Benchmark for CsCl-type LaIn (Pm-3m)

Lattice constant a: calculated: PBEsol 3.895 Å; r2SCAN 3.958 Å | lab: 3.985 Å (CsCl type, 298 K)